Computed values

compound & symmetry & system & theory & result \\
\hline
Na₄Ta₃B₈ (sodium tantalum boride) & P3̄m1 & - & DFT-r2SCAN & theoretical density 6.02 g/cm3; atomization energy per atom 5.59 eV atom⁻¹; D(EF) 0.231 per eV per atom \\
Tc₉Al₁₀Ge₈ (technetium aluminum germanide) & I4mm & - & DFT-r2SCAN & G-modulus 143 GPa; Young's modulus of elasticity 342 GPa \\
Sc3SbS3 & I4132 & - & DFT-HSE06 & calculated minimum direct energy gap 0.51 eV; calculated band gap in the presence of spin-orbit coupling 0.37 eV \\
NaLi6CaCo10Al12 & P4mm & - & DFT-r2SCAN & magnetic moment 0.0 μB per atom \\
TaNb₂O₆ (tantalum niobium oxide) & P4₂/mnm & - & DFT-r2SCAN & Wulff shape elongation 1.05; flatness of the equilibrium crystal shape 1; weighted surface energy γ̄ (Wulff shape) 1.18 J m⁻²; formation energy E_f of 5 nm NPs -2.701 eV atom⁻¹; equilibrium crystal shape (ECS) sphericity Ψ 0.94 \\
Ir2TlAs2 & I4/mmm & (001) surface & DFT-r2SCAN & specific surface energy 0.1 J m⁻² \\
Mo15N16 & Cm & - & DFT-r2SCAN & magnetic moment 0.0 μB per atom \\
NaBeN (sodium beryllium nitride) & I4₁/acd & - & DFT-r2SCAN & magnetic moment 0.0 μB per atom \\
YScRh2Te2 & I-42d & - & r²SCAN+rVV10 & ΔEf -1.2 eV atom⁻¹ \\
Rb₂ZnSiH₆ & R3̄m & - & DFT-r2SCAN & magnetic moment 0.0 μB per atom \\
Ni2Cu4Zn5Ga2 & R-3m & (01-111) surface & the study of adsorption in HSE06 (starting from r²SCAN's structures) & HSE06 adsorption energy of H -0.53 eV; HSE06 adsorption energy of CO -1.45 eV; atomic hydrogen adsorption energy minus CO adsorption energy with the HSE06 hybrid functional 0.92 eV \\
Ta-W-Pd compound TaW₂Pd & P4₂/mmc & (112) facet & DFT-r2SCAN & vacuum work function 4.3 eV \\
Ca₂MgSn₃Te₆ (calcium magnesium tin telluride) & P3̄m1 & - & HSE06+D3 & ΔEf -0.9 eV atom⁻¹ \\
Rh2FeGa & Fm-3m & (110) surface & DFT-r2SCAN & vacuum work function 4.7 eV \\
Ba6CaZr(BO3)6 & R-3 & - & r²SCAN+rVV10 & magnetic moment 0.0 μB per atom \\
MgAl₂Te₄ (magnesium aluminum telluride) & P6₃mc & (0001) facet & r²SCAN+rVV10 & specific surface energy 0.1 J m⁻² \\